First-principles data

[LAK on r2SCAN geometries] a-InGaZnO4 (cooling rate 3 K/ps), Zn atom (bonded to 5 O at 2.00 to 2.40 Å), defect-free, quenched sample 5 (remark: such values missed their lab check; a learned potential made the glass): C_Q (e²qQ/h) of ⁶⁷Zn = -22.7 MHz